First-principles data

amorphous oxide with a metal composition of In:Ga:Zn = 4:2:3, O atom (bonded to 1 In, 2 Ga and 1 Zn at 1.89 to 2.37 Å), defect-free, melt-quenched sample 6 by LAK on r²SCAN geometries (remark: such values missed their lab check; a learned potential made the glass) => ¹⁷O NMR quadrupolar coupling parameter C_Q -3.16 MHz
regular C-C bond with added 2 F near the interface of SiO2 on the polar faces of 4H-SiC (model 4), depth 1.1 Å in the 4H-SiC, SiO$_2$ on Si-face (0001), interface 1 by HSE06 (remark: one site in one model; the passivant doesn't stay bonded at the defect; the defect moves or rebonds away from this site; this method missed its lab check) => isotropic C-13 HFC of the atom with the most spin, q = -1 178.6 MHz
gaseous IrF2⁺, quintet, cation of: iridium difluoride by ωB97X-D3(BJ) => harmonic vibrational frequency of mode 1 of 4 (ascending order) 131 cm-1, harmonic vibrational frequency of mode 2 of 4 (ascending order) 134 cm-1, harmonic vibrational frequency of mode 3 of 4 (ascending order) 764 cm-1, harmonic vibrational frequency of mode 4 of 4 (ascending order) 794 cm-1
rutile SnO$_2$, Al substitutional on Sn, charge state -1, free-carrier scattering neglected, defect concentration 1 × 10²⁰ cm⁻³, directionally averaged by HSE06 (partly with r²SCAN force constants) + T-matrix and Boltzmann transport (remark: the same calculation in r2SCAN missed its lab check on dopants that give free carriers) => phonon thermal conductivity at 300 K with the defect's mass mismatch but unchanged force constants 41.4 W m⁻¹ K⁻¹
amorphous oxide with a metal composition of In:Ga:Zn = 10:1:1, Zn atom (bonded to 4 O at 1.89 to 2.24 Å), defect-free, melt-quenched sample 2 by HSE06 on r²SCAN geometries (remark: such values missed their lab check; a learned potential made the glass) => QCC C_Q for Zn-67 31.0 MHz
amorphous SiO2 with 4.1 OH per nm², N atom (in a molecule with no bond to the surface; bonded to 2 H and C; accepting an H bond from O) of intact adsorbed (3-aminopropyl)triethoxysilane, coverage 0.69 per nm² by HSE06 ΔSCF on r²SCAN+rVV10 geometries (remark: not checked against measurements; one small patch, and a learned potential made the glass; the surface is metastable, as it has a lower form) => core-level N 1s binding-energy shift (relative to N bonded to 2 H and C in gaseous APTES) 0.54 eV
m-HfO$_2$, complex of a N substitutional on O and a Si substitutional on Hf, charge 0, spin 1/2, on the O site with 4 Hf at a mean 2.20 Å, about C1 symmetry, nucleus: O with 3 Hf at 2.03 to 2.11 Å, 2.62 Å from the atom with the most spin by HSE06 (remark: this charge is never the stable one) => ¹⁷O principal hyperfine coupling constant (smallest in magnitude) -1.04 MHz, intermediate-magnitude principal value of the ¹⁷O hyperfine tensor -1.44 MHz, ¹⁷O HFC principal value A$_{ii}$ (greatest in magnitude) -7.06 MHz, core-polarization contribution to the ¹⁷O isotropic hyperfine coupling constant 1.28 MHz
gas-phase dissociative electron attachment e⁻ + SiCl2(NEtMe) → SiCl2⁻ + NEtMe by r²SCAN-D4//ωB97X-D3(BJ) (remark: not checked against measurements) => minimum energy thermochemically required for the reaction at 0 K 0.97 eV
a-Si$_3$N$_4$ with an areal density of 4.3 per nm² for NH$_2$ and 4.3 per nm² for NH, reaction N-H* + Ti(NMe2)4 → N-Ti(NMe2)3* + HNMe2 (Ti(NMe2)4 = tetrakis(dimethylamido)titanium) at a full inhibitor layer of acetylacetone (enol) (bound by Hacac + NH2* → C5H7O2* + NH3; 3.4 per nm²), less one molecule per cell,, 1.16 nm² supercell, gas pressure 10 Pa by transition-state theory on ωB97M-V//r²SCAN+rVV10 (remark: not checked against measurements; a higher saddle may lie on the way; from a constrained structure, not a true saddle; its edge-sharing tetrahedra may be unusually reactive; one patch of a glass that a learned potential made; the slab has a lower form; with estimated vibrations) => Arrhenius activation energy E$_a$ with the adsorbed state as initial state, T = 250 °C 2.50 eV, decadic logarithm of the rate coefficient in s⁻¹ for reaction out of the adsorbed state at 250 °C -11.0, lg(k$_{rev}$/s⁻¹), T = 250 °C 8.9, log10 of the probability of reaction per gas-surface collision at 250 °C -26.1
CH$_3$I surface species on an MoSi$_2$(112) slab (tetragonal, Si-terminated) by detailed balance with unit sticking on r²SCAN+rVV10//rev-vdW-DF2 (remark: the same calculation in rev-vdW-DF2 missed its lab check on binding energies) => log10 k$_{des}$ (s⁻¹) at 200 °C 9.2, log10 k$_{des}$ (s⁻¹) at 300 °C 10.1, log10 k$_{des}$ (s⁻¹) at 400 °C 10.7
CO adsorbed on Ru(0001) precovered with 5.9 N per nm², 1.02 nm² cell by r²SCAN+rVV10//rev-vdW-DF2 (remark: the same calculation in rev-vdW-DF2 missed its lab check on clean surfaces) => adsorbate binding energy (negative = attractive) -2.11 eV, ΔΔE_ads vs. clean surface (positive = weaker binding) 0.11 eV
2×1-reconstructed Si(001) with unrebonded SB steps, otherwise H-terminated, reaction Cl* + H* → HCl(g) (recombinative desorption) at two neighbouring atoms of a step's edge (Ge-Cl and Ge-H), 4.73 nm² supercell by r²SCAN+rVV10 (remark: the saddle may be that of another motion) => ZPE contribution to the activation energy -0.04 eV
W [#229], Li diffusion via vacancies, on the W sublattice, in a pair with one W vacancy by r²SCAN => Bader charge on Li at the saddle point 0.83 e, Li magnetic moment at the saddle point 0.0 Bohr magnetons, transition-state relaxation volume -6.2 Å^3, d$_{min}$(Li-W) at the TS 2.70 angstrom
NiAl(110) slab, initially bare, with S surface coverage of 13.0 atoms per square nanometre, reaction 1/2 S2(g) → S(surface), 0.92 nm² supercell by rev-vdW-DF2//r²SCAN+rVV10 (remark: r2SCAN+rVV10 missed its lab check; a rebuilt layer, which a real surface needn't reach) => cumulative average reaction energy up to this coverage, starting from zero -1.89 eV, mean energy of reaction for raising the coverage from 8.7 per nm² to this value -1.45 eV
amorphous oxide of In and Ga in the atomic ratio 1:1, In atom (bonded to 4 O; to 5 O without the defect; 2.25 Å from the defect) at an O vacancy holding two H (charge +2; as one H on metal and a hydroxyl; the missing O was bonded to 2 In and 1 Ga; nearest metals Ga at 1.9 Å, In at 2.3 Å, In at 2.3 Å, Ga at 3.6 Å and In at 3.7 Å) by HSE06 on r²SCAN geometries (remark: such values missed their lab check, which had only other elements; a learned potential made the glass) => indium-115 quadrupolar coupling C_Q -253 MHz
Nb [Im-3m], Ge migration by the vacancy mechanism, path: the lowest for long-range travel, on Nb's site, paired with a vacancy of Nb by PBEsol (remark: an unconfirmed saddle) => migration energy barrier 0.60 eV
the reaction SiHOH* → SiOH* + H* on Si-terminated Mo5Si3(110) by RPBE//rev-vdW-DF2 (remark: the barrier may be too low, as DFT didn't follow the whole path) => activation barrier relative to the adsorbed reactant 0.41 eV
GaAs, complex of a Si substitutional on As and H at an interstitial site, charge 0, nearly C3v symmetry, local vibrational mode: the 4th highest of 6 by r²SCAN => proportion of the vibrational mode's kinetic energy localised on the silicon of the defect 0.62, proportion of the vibrational mode's kinetic energy localised on the hydrogen of the defect 0.16, fraction of the mode's kinetic energy on a Ga atom 1.70 Å from the defect's H atom 0.09, fraction of the mode's kinetic energy on a Ga atom 2.37 Å from the defect's Si atom 0.05, displacement angle θ relative to ⟨111⟩ (defect Si) 6 degrees
atomic oxygen adsorbed on molybdenum (110) with bromine preadsorbed at 5.3 atoms/nm², supercell area of 1.12 nm² by r²SCAN+rVV10//rev-vdW-DF2 (remark: the same calculation in rev-vdW-DF2 missed its lab check on clean surfaces) => formation energy referenced to gas-phase H$_2$O and H$_2$ -1.55 eV, ΔΔE_ads vs. clean surface (positive = weaker binding) 0.36 eV
BaCuP [P63/mmc], r2SCAN structure by PBEsol + Boltzmann transport with a constant relaxation time (remark: the same calculation in r2SCAN missed its lab check on Hall coefficients for a constant mean free path; the mean Hall coefficient's sign depends on the scattering that is assumed; so anisotropic that a polycrystal's value can lie far from the mean) => ordinary low-field Hall coefficient R$_H$ for B ∥ a at 295 K (negative for electrons) -24.7 ×10⁻¹⁰ m³/C, low-field ordinary Hall coeff. (295 K, B ∥ c, n-type negative) 42.9 ×10⁻¹⁰ m³/C, low-field ordinary Hall constant at 295 K, averaged over field directions (positive if hole-like) -2.15 ×10⁻¹⁰ m³/C
amorphous oxide with a metal composition of In:Ga:Zn = 1:2:1, O atom (neighbours Ga at 1.83 Å (which has 4 O), Zn at 1.89 Å (4 O), In at 2.05 Å (5 O)), defect-free, melt-quenched sample 2 by HSE06 ΔSCF on r²SCAN geometries (remark: not checked against measurements; a learned potential made the glass) => E$_B$(O 1s) − ⟨E$_B$(O 1s, defect-free film)⟩ 0.03 eV
one Mg atom on suspended single-layer 1H-WSe$_2$ containing one W vacancy, in its adsorbed configuration, reached from the upper face by r²SCAN+rVV10 => electrons lost by Mg according to Bader charge analysis 1.67 e, Hirshfeld spin moment of Mg 0.04 Bohr magnetons, total magnetisation 2 Bohr magnetons, r$_{min}$(Mg–Se) 2.60 angstrom
reaction NbF(g) + e⁻ → Nb⁺(g) + F⁻(g) + e⁻ by B2GP-PLYP-D3(BJ)//ωB97X-D3(BJ) (remark: not checked against measurements; an atom's spin-orbit lowering may be too small) => minimum energy thermochemically required for the reaction at 0 K 9.20 eV
NiAs-type CuSn by r²SCAN (remark: not checked against measurements) => ρ₀λ product along a (constant mean free path approximation) 8.77 ×10⁻¹⁶ Ω m², ρ₀λ product along c (constant mean free path approximation) 10.3 ×10⁻¹⁶ Ω m², direction-averaged ρ₀λ product (constant mean free path approximation) 9.22 ×10⁻¹⁶ Ω m²
reaction Si(OH)$_3$-OHf(OH)$_3$ + H2O assisted by H$_3$PO$_4$ (aqueous Si–O cleavage, Hf silicate cluster model), microsolvated by 3 extra waters, 1 mol/L etchant, associative route by LC-ωPBE-D3(BJ)/SMD//B3LYP-D4 (remark: this method missed its lab check; the change with temperature is unreliable; the metal has fewer neighbors than in many solids, so may react far more easily than its film; the metal may hold too few waters; forms with a further bridge, which can be much lower, were left out) => common logarithm of the transition-state theory (TST) rate per bond per second in 1 molar etchant at 80 °C 0.5, common logarithm of the transition-state theory (TST) rate per bond per second in 1 molar etchant at 160 °C 2.5
an adlayer of SiH3 on Cu(111), 0.9 nm² cell by r²SCAN+rVV10//rev-vdW-DF2 (remark: at best metastable in rev-vdW-DF2) => adlayer formation energy per adsorbate at 8.9/nm², with gaseous SiH$_4$ and H$_2$ as reference states -0.17 eV
reaction Ir(EtCp)(cod)* → Ir(cyclo[CCH2CH2CHCHCH2CH2CH])(EtCp)* + H* on Ir(111), cod: 1,5-cyclooctadiene by r²SCAN+rVV10//rev-vdW-DF2 (remark: this method puts whole depositions too far uphill) => reaction energy with each species adsorbed separately -3.00 eV
A-La$_2$O$_3$, Ge substitutional on La, most stable geometry for each charge state by DD-r²SCAN (remark: not checked against measurements) => lowest eigenvalue of the elastic dipole tensor in charge state -3, with the Fermi level at the VBM (positive for lattice expansion) 4.8 eV, elastic dipole tensor, middle principal component, q = -3, E$_F$ at VBM, positive if the defect expands the lattice 19.5 eV, largest principal value of the elastic dipole tensor in charge state -3 with the Fermi level at the VBM (positive for lattice expansion) 23.4 eV
H2Se adsorbed on bare CoSi2(111), ending in a Si-Co-Si trilayer, coverage 0.91 per nm², reacted: split into SeH (on Co and Si) and H (on Co), 1 Se-H bond opened by r²SCAN+rVV10 (remark: not checked against measurements; other products may be lower) => reactive adsorption energy from the gas (negative if exothermic) -2.26 eV
one V atom on free-standing monolayer 1H-MoSe2 with one Se vacancy in the upper face by HSE06+rVV10 on r²SCAN+rVV10 geometries (remark: the same calculation in r2SCAN+rVV10 missed its lab check) => depth of the deepest binding site below the free-atom energy (positive if bound) 4.08 eV, E$_{TS}$ − E$_{free}$ atom for penetration through the sheet -1.15 eV, energy at the most stable site relative to an adatom on the pristine sheet -2.47 eV, transition-state energy for passing through the sheet, relative to an adatom on the pristine sheet 0.45 eV
Co(SiH$_3$)(g) dissociating to Co(g) and SiH$_3$(g) by PBE0-D3(BJ)//ωB97X-D3(BJ) (remark: not checked against measurements) => dissociation energy at 0 K 2.39 eV
Ta [#229], tensile axis ∥ [221], all other σ$_{ij}$ = 0 by r²SCAN => σ$_{true}$ at 1% tensile strain 1.90 GPa, σ$_{true}$ at 2.5% tensile strain 4.83 GPa, σ$_{true}$ at 5% tensile strain 9.01 GPa, σ$_{true}$ at 7.5% tensile strain 11.7 GPa, σ$_{true}$ at 10% tensile strain 13.1 GPa, σ$_{true}$ at 12.5% tensile strain 15.6 GPa